{"formula": "RbAu (rubidium auride)", "sg": "Pm-3m", "case": "+2.25% biaxial strain in (001), no Poisson relaxation", "xc": "RPBE", "calculated smallest direct gap [eV]": 2.161}
{"formula": "MgGeN2 (magnesium germanium nitride)", "sg": "R3m", "case": "(0001)-plane biaxial strain: +1.5%", "xc": "PBEsol", "lowest optical phonon at the zone centre (negative if imaginary) [cm⁻¹]": 155.3}
{"formula": "TiW", "sg": "Pm-3m", "xc": "PBE", "remark": "without LO-TO splitting", "highest zone-center phonon [cm-1]": 238}
{"formula": "Mg2SiGeO6", "sg": "R3", "case": "(0001)-plane biaxial strain: +0.5%", "xc": "MACE-MPA-0+D3(BJ) (machine-learned potential)", "volume [Å³/atom]": 9.4}